DFT results

[DFT-HSE06] Al3In3P5As (space group P1), neutral As antisite on the In site (site 1 of 3), 24-atom cell: calculated largest E_g near the Fermi energy = 0.496 eV, calculated HOMO-LUMO energy gap ΔE_HL = 0.496 eV